DFT results

Formula	Space group	Case	Functional	Result
Al$_{5}$As$_{5}$InSb	P3m1	at 2 GPa	DFT-r2SCAN	onset of strong absorption (10 per μm) 2.951 eV; reflectance at 589 nm 30.17 %; refractive index at 589 nm 3.436; extinction coefficient at 589 nm 0.063; refractive index at 193 nm 1.350; extinction coefficient at 193 nm 2.701
CdCu$_{2}$Ge$_{3}$Sr$_{2}$	Amm2	-	PET-OMAD-S (machine-learned potential)	shear modulus (Hill average) 24.80 GPa; Young's modulus (Hill average) 65.08 GPa; Poisson's ratio (Hill average) 0.312; longitudinal speed of sound in a polycrystal 3.828 km/s; transverse speed of sound in a polycrystal 2.000 km/s; elastic Debye temperature 240.8 K